Relaxed structures from a DFT study of Ti at the Σ3 (112)[1-10] symmetric tilt grain boundary in fcc Ir

They can include metastable forms and reference structures, such as a clean host or a free molecule. Learned potentials proposed many of the starting structures, and made any amorphous part.

A bicrystal and its third vector (Ir127Ti), relaxed in r2SCAN:
128
Lattice="5.4376 6.6597 0.0034 -5.4376 6.6597 0.0033 0.0001 0.0128 25.5653" pbc="T T T"
Ir -0.682 1.609 0.539
Ir -3.399 8.265 0.543
Ir -0.683 8.265 0.539
Ir 2.038 8.269 0.542
Ir -4.764 6.1 1.369
Ir -2.041 6.1 1.373
Ir 0.683 6.1 1.372
Ir 3.397 6.099 1.373
Ir -0.679 3.864 2.013
Ir 2.038 3.861 2.001
Ir -0.682 10.521 2.001
Ir 2.035 10.524 2.016
Ir 0.68 1.662 2.84
Ir -2.041 8.33 2.846
Ir 0.676 8.322 2.84
Ir 3.397 8.329 2.846
Ir -3.402 6.104 3.692
Ir -0.679 6.104 3.692
Ir 2.036 6.097 3.704
Ir 4.758 6.097 3.701
Ir -2.041 3.887 4.398
Ir 0.667 3.881 4.371
Ir -2.041 10.542 4.398
Ir 0.689 10.541 4.371
Ir -0.678 1.67 5.218
Ir -3.397 8.332 5.222
Ir -0.684 8.332 5.219
Ir 2.034 8.33 5.222
Ir -4.759 6.118 6.04
Ir -2.041 6.093 6.021
Ir 0.678 6.118 6.044
Ir 3.397 6.099 6.042
Ir -0.676 3.882 6.745
Ir 2.032 10.541 6.748
Ir 2.043 3.881 6.764
Ir -0.687 10.541 6.764
Ir 0.694 1.689 7.56
Ir -2.041 8.341 7.578
Ir 0.662 8.348 7.56
Ir 3.397 8.32 7.57
Ir -3.405 6.113 8.388
Ir -0.677 6.113 8.388
Ir 2.042 6.1 8.403
Ir 4.752 6.1 8.4
Ir -2.041 3.893 9.084
Ir 0.677 3.897 9.09
Ti -2.041 10.563 9.109
Ir 0.679 10.557 9.09
Ir -0.68 1.666 9.937
Ir -3.395 8.333 9.936
Ir -0.686 8.333 9.932
Ir 2.037 8.325 9.941
Ir -4.777 6.111 10.768
Ir -2.041 6.126 10.755
Ir 0.695 6.111 10.771
Ir 3.397 6.132 10.764
Ir -0.677 3.891 11.412
Ir 2.049 3.881 11.408
Ir -0.693 10.541 11.408
Ir 2.033 10.551 11.416
Ir 0.671 1.719 12.238
Ir -2.041 8.387 12.23
Ir 0.685 8.379 12.238
Ir 3.397 8.402 12.248
Ir -2.041 5.083 13.313
Ir 0.673 5.092 13.32
Ir 3.397 5.079 13.313
Ir 0.683 11.751 13.32
Ir -3.401 7.247 14.164
Ir -0.681 7.247 14.16
Ir 2.042 7.248 14.165
Ir 4.752 7.248 14.165
Ir -2.041 2.828 14.785
Ir 0.679 2.827 14.785
Ir -2.041 9.483 14.782
Ir 0.678 9.487 14.785
Ir -3.4 5.023 15.617
Ir -0.681 5.023 15.617
Ir 2.037 5.02 15.62
Ir -0.68 11.68 15.62
Ir -4.759 7.25 16.487
Ir -2.041 7.248 16.483
Ir 0.678 7.25 16.484
Ir 3.397 7.248 16.484
Ir -0.681 2.808 17.169
Ir 2.038 2.806 17.171
Ir -0.681 9.466 17.171
Ir 2.038 9.467 17.172
Ir -2.041 5.018 17.993
Ir 0.678 5.017 17.998
Ir 3.397 5.017 17.993
Ir 0.679 11.677 17.998
Ir -3.401 7.232 18.824
Ir -0.681 7.232 18.821
Ir 2.038 7.233 18.82
Ir 4.756 7.233 18.82
Ir -2.041 2.808 19.524
Ir 0.678 2.807 19.526
Ir -2.041 9.466 19.525
Ir 0.678 9.466 19.526
Ir -3.4 5.023 20.345
Ir -0.681 5.023 20.345
Ir 2.038 5.023 20.347
Ir -0.681 11.682 20.347
Ir -4.759 7.233 21.178
Ir -2.041 7.233 21.174
Ir 0.678 7.233 21.175
Ir 3.397 7.233 21.175
Ir -0.681 2.791 21.861
Ir 2.038 2.792 21.864
Ir -0.681 9.451 21.864
Ir 2.038 9.451 21.864
Ir -2.041 5.017 22.721
Ir 0.678 5.017 22.724
Ir 3.397 5.017 22.72
Ir 0.678 11.677 22.724
Ir -3.4 7.214 23.561
Ir -0.681 7.214 23.558
Ir 2.038 7.215 23.559
Ir 4.756 7.215 23.559
Ir -2.041 2.792 24.186
Ir 0.679 2.791 24.189
Ir -2.041 9.452 24.189
Ir 0.678 9.451 24.189
Ir -3.399 4.959 25.024
Ir -0.682 4.959 25.024
Ir 2.038 4.959 25.024
Ir -0.682 11.619 25.024

A bicrystal and its third vector (Ir63Ti), relaxed in r2SCAN:
64
Lattice="5.4376 0 -0.0001 2.7188 6.6597 0.0049 -0.0003 0.019 25.5649" pbc="T T T"
Ir 2.04 1.608 0.542
Ir 4.758 1.608 0.542
Ir 3.399 6.105 1.375
Ir 6.117 6.098 1.37
Ir 2.041 3.864 2.01
Ir 4.756 3.864 2.01
Ir 3.399 1.664 2.842
Ir 6.117 1.67 2.85
Ir 4.76 6.103 3.699
Ir 7.475 6.103 3.699
Ir 3.399 3.887 4.36
Ir 6.118 3.882 4.402
Ir 2.043 1.675 5.227
Ir 4.755 1.674 5.227
Ir 3.399 6.091 6.029
Ir 6.118 6.112 6.048
Ir 2.036 3.885 6.765
Ir 4.762 3.885 6.765
Ir 3.399 1.668 7.572
Ir 6.118 1.72 7.575
Ir 4.76 6.099 8.399
Ir 7.476 6.099 8.399
Ir 3.399 3.888 9.098
Ti 6.118 3.905 9.114
Ir 2.037 1.659 9.936
Ir 4.761 1.659 9.935
Ir 3.399 6.108 10.75
Ir 6.118 6.093 10.762
Ir 2.028 3.867 11.422
Ir 4.77 3.867 11.422
Ir 3.399 1.716 12.242
Ir 6.117 1.719 12.233
Ir 3.398 5.117 13.312
Ir 6.117 5.095 13.315
Ir 2.039 0.602 14.17
Ir 4.757 0.602 14.17
Ir 3.398 2.843 14.781
Ir 6.117 2.842 14.785
Ir 4.757 5.034 15.618
Ir 7.476 5.034 15.618
Ir 0.679 0.601 16.487
Ir 3.398 0.605 16.486
Ir 2.038 2.821 17.171
Ir 4.758 2.821 17.171
Ir 3.398 5.031 17.996
Ir 6.117 5.032 17.995
Ir 2.039 0.586 18.823
Ir 4.757 0.586 18.823
Ir 3.398 2.821 19.526
Ir 6.117 2.82 19.526
Ir 4.758 5.036 20.347
Ir 7.476 5.036 20.347
Ir 0.679 0.587 21.175
Ir 3.398 0.587 21.177
Ir 2.039 2.805 21.865
Ir 4.757 2.805 21.865
Ir 3.398 5.03 22.723
Ir 6.117 5.031 22.724
Ir 2.039 0.568 23.559
Ir 4.758 0.568 23.558
Ir 3.398 2.806 24.19
Ir 6.117 2.805 24.192
Ir 2.04 4.973 25.025
Ir 4.756 4.973 25.025
